Calculated properties

optB88-vdW//rev-vdW-DF2 run on H2_ads → 2 H_ads on Mo(110) (preadsorbed Cp, 2.3 nm⁻²), 1.75 nm² cell (remark: the same calculation in rev-vdW-DF2 missed its lab check on clean surfaces' barriers; the clean surface's value is doubtful; the clean surface's cell may differ in width) finished: ΔETS relative to the clean surface (gas-phase reference for both) = -0.13 eV
optB88-vdW//rev-vdW-DF2 run on the reaction Rh(MeCp)(chd)* + O* → Rh(chd)* + cyclo[C(CH3)(O)CHCHCHCH]* on Rh(111), chd: 1,3-cyclohexadiene (remark: this method puts whole depositions too far uphill) finished: reaction energy at infinite separation of the adsorbed species = -1.19 eV
ωB97X-D3(BJ) run on gaseous IrMeCl2⁻, doublet, anion of: dichloro(methyl)iridium finished: zero-point energy correction = 1.039 eV, smallest harmonic wavenumber = 57 cm^-1, highest normal-mode frequency (harmonic) = 3094 cm^-1
harmonic transition-state theory on rev-vdW-DF2 run on splitting of surface-bound Si2H6 into 2 surface-bound SiH3 fragments on silicon-terminated CoSi2(111) (remark: this method missed its lab check on barriers; an adsorbed state has a lower form, perhaps behind a barrier) finished: log10 of the forward rate constant in s⁻¹ at 200 °C = 3.7, log10 of the forward rate constant in s⁻¹ at 300 °C = 5.0, log10 of the forward rate constant in s⁻¹ at 400 °C = 6.0
hybrid DFT (HSE06) run on ferroelectric LN, Ga incorporated on the Nb sublattice (GaNb) (remark: the carriers may be the host's own; a charge may not be stable; the host's gap is unsure) finished: (4+/3+) thermodynamic transition level above the valence band edge = 0.86 eV, (4+/3+) thermodynamic transition level below the conduction band edge = 4.37 eV
hybrid DFT (HSE06) run on 4H-silicon carbide, Zr incorporated on the C sublattice (ZrC), on the 2a site with 4 Si neighbours at a mean 1.89 Å, with the pure elements as reservoirs (remark: a hybrid suits this metal reservoir poorly; not checked against measurements) finished: defect formation energy at the valence band maximum (q = 0) = 9.42 eV, defect formation energy at the valence band maximum (q = -1) = 12.18 eV
r²SCAN+rVV10 run on wurtzite ZnO doped with 25% Be on the cation sites, (0001) film at -2% biaxial strain, one quasi-random Zn36Be12O48 cell finished: volume per cation = 20.10 Å³, lattice parameter ratio c/a = 1.674, average internal structural parameter u = 0.3718, average in-plane normal stress, (σ1 + σ2)/2, tension positive = -5.6 GPa
scalar-relativistic Hartree-Fock run on pair of neutral La and Bi atoms in vacuum, lowest electronic state found, spin-unrestricted (remark: unlike r2SCAN's) finished: 2M_S at R = 0.7 Å = 4, 2M_S at R = 0.8 Å = 6, 2M_S at R = 2.4 Å = 2
r²SCAN on r²SCAN+rVV10 geometries run on wurtzite AlN with Hf replacing Al at the 180° domain wall on (10-10), the zigzag inversion boundary IDB*, charge +1, one defect per 93 Å² of wall (remark: not checked against measurements; uncorrected for its images' field, which can attract the wall) finished: domain-wall binding energy of the defect (positive = bound) = 0.023 eV, absolute domain-to-domain energy difference of the defect = 0.000 eV
PBE0-D3(BJ)//ωB97X-D3(BJ) run on gaseous RuH2(CO)3, name: tricarbonyldihydridoruthenium (remark: not checked against measurements) finished: vertical IE = 9.38 eV, adiabatic ionization energy (AIE) including structural rearrangement of the cation = 7.83 eV, VEA = 1.43 eV, electron affinity (adiabatic) = 1.74 eV, vertical detachment energy of the anion = 1.97 eV
scalar-relativistic ωB97M-V run on pair of neutral Sc and Ga atoms in vacuum, lowest electronic state found, relative to the separate atoms (remark: not checked against measurements) finished: potential energy of interaction with the atoms 1.1 Å apart = 64.10 eV, potential energy of interaction with the atoms 1.2 Å apart = 41.93 eV, potential energy of interaction with the atoms 1.3 Å apart = 27.66 eV, potential energy of interaction with the atoms 1.4 Å apart = 18.45 eV, potential energy of interaction with the atoms 1.5 Å apart = 12.43 eV, potential energy of interaction with the atoms 1.6 Å apart = 8.454 eV
transition-state theory on r²SCAN+rVV10 run on amorphous SiO2 of low density, one CO molecule, at one cell's bottleneck, in a ring of 8 Si and 8 O atoms, centred 2.76 Å from the nearest atom of the undisturbed glass, closest contact C to O 2.85 Å (remark: not checked against measurements; the glass is a bond-switching model; uncertain by an order of magnitude or more; a real film may be far more permeable) finished: log₁₀ gas permeability in mol·m/(m²·s·Pa), that cell, dilute limit, 25 °C = -12.8, log₁₀ gas permeability in mol·m/(m²·s·Pa), that cell, dilute limit, 200 °C = -13.3, log₁₀ gas permeability in mol·m/(m²·s·Pa), that cell, dilute limit, 400 °C = -13.5, log₁₀ gas permeability in mol·m/(m²·s·Pa), that cell, dilute limit, 900 °C = -13.6
PBEsol on HSE06 geometries run on w-aluminum nitride, vacancy on the Al sublattice (VAl), charge -2, spin 1/2, about Cs symmetry, nucleus: Al with 4 N at 1.80 to 1.93 Å, 4.98 Å from the atom with the most spin, mean of 2 alike finished: ²⁷Al quadrupolar coupling constant = -9.25 MHz, N↑ − N↓ in the atom's Voronoi cell = 0.003 electrons
DFT (r2SCAN) run on N at the Σ5 symmetric tilt grain boundary on the (210) plane with [001] tilt axis in fcc Cu, one solute atom per 0.86 nm² (remark: only its sign was checked against measurements) finished: Rice-Wang ΔW_sep per solute, most favorable free-surface site on either side of the fracture (< 0 embrittling) = -0.43 eV, areal change in separation energy caused by the solute, for the most favorable site on either fracture surface = -0.08 J/m2
r²SCAN+rVV10 run on monoclinic (P21/c) Hf0.5Zr0.5O2 with Sr on 3.12% of the cation sites and compensating vacancies on 1.56% of the O sites, clamped to the polar phase's (111) plane at -1% biaxial strain, in its own lowest orientation, one quasi-random Zr16Hf15SrO63 cell (remark: the monoclinic phase is strongly distorted) finished: volume per cation = 34.97 Å³, average in-plane normal stress, (σ1 + σ2)/2, tension positive = 0.0 GPa
PBEsol on rescaled r²SCAN geometries run on NiAl [Pm-3m], free-standing 0.61 nm thick (110) film, 3 atomic layers, with 8.6 N atoms/nm² adsorbed in an ordered layer on the top face, 300 K, current along [001] (remark: not checked against measurements) finished: width-normalized ballistic conductance = 5.42 G₀/nm, ballistic Landauer conductance per cross-sectional area G/A = 0.692 ×10¹⁵ S/m², ballistic conductance per area normalized to the bulk value = 0.695, σ/σ_bulk (same constant τ) = 0.379, ballistic conductance normalized to the clean-film value in the same crystallographic direction = 0.576
scalar-relativistic r²SCAN run on pair of neutral Nb and W atoms in vacuum, lowest electronic state found, the interaction energy over the bare nuclei's repulsion (remark: not checked against measurements; lacks spin-orbit coupling, which matters here) finished: screening function χ at an internuclear separation of 1.8 Å = -7.6e-05, screening function χ at an internuclear separation of 2 Å = -0.000164
r²SCAN+rVV10 run on hydroxylated wurtzite ZnO(0001), with 5.6 bridging OH per nm², after replacing 3.7 OH per nm² by F, 1.08 nm² cell (remark: the polar slab has an unscreened field) finished: mean QTAIM (Bader) atomic charge of added F bonded to 3 Zn = -0.79 e, average F-Zn distance for added F with 3 bonded Zn neighbors = 2.170 angstrom
detailed balance with unit sticking on optB88-vdW//rev-vdW-DF2 run on cyclo[CH(CH3)CH2CH2CH2CH2] adsorbed on Si-terminated ZrSi2(021) (axes c < a < b) (remark: the same calculation in rev-vdW-DF2 missed its lab check on binding energies) finished: base-10 logarithm of the desorption rate constant in s⁻¹ at 200 °C = 10.4, base-10 logarithm of the desorption rate constant in s⁻¹ at 300 °C = 11.4, base-10 logarithm of the desorption rate constant in s⁻¹ at 400 °C = 12.1
DD-RSH-CAM + a hydrogenic model with r²SCAN's band mass run on BiSbTe3 [P2/m], Zr on Bi's site, an ordered alloy (remark: an unsure finite-size correction; spin-orbit coupling matters here, and is left out; less sure for a partly filled d or f shell; this method missed its lab check) finished: (+/0) thermodynamic transition level above the valence band edge = 0.46 eV, (+/0) thermodynamic transition level below the conduction band edge = 0.00 eV
ωB97M(2)//PBE0-D3(BJ) run on gas-phase reaction SiH3Me → SiHMe + H2 (remark: the same calculation in ωB97M-V missed its lab check) finished: HTS − H_reactants at 298 K, single step = 262.7 kJ mol⁻¹
hybrid DFT (HSE06) run on alpha-Ga2O3 [R-3c], Ni on Ga's site (remark: this method missed its lab check on levels) finished: photoluminescence linewidth at 300 K for recombination of a conduction-band electron with the defect in charge state 0 = 0.75 eV
r²SCAN + one-dimensional multiphonon theory with HSE06 coupling run on InGaZnO4 (IGZO) [P2/m, no. 10], vacancy-Mg pair (VO–MgZn), with its cations ordered, on the O site with 3 In + 1 Zn neighbours at a mean 2.12 Å, net spin 1 μB at charge +1 and 0 μB at charge 0, in a metastable form at charge 0 (remark: one charge is never the lowest (negative U); the pair isn't bound at some charges; such values missed their lab check badly, and real capture can be far faster) finished: σp(T = 300 K) for direct multiphonon capture of a hole at a defect of charge 0 = 2.8e-18 cm²
B3LYP-D4/C-PCM run on reaction of HF with Sc(OH)F(H2O)–OSc(OH)2(H2O) (model compound for Sc2O3) that cleaves the Sc–O linkage in aqueous solution, 3 further explicit waters, etchant at 1 mol/L, a path on which the metal first binds the new group (remark: this method missed its lab check; the metal has fewer neighbors than in many solids, so may react far more easily than its film; the metal may hold too few waters; ωB97M-V's barriers on metals are below measured ones; forms with a further bridge, which can be much lower, were left out) finished: rise in G at 25 °C evaluated between the same two points as the ωB97M-V barrier = 48.4 kJ mol⁻¹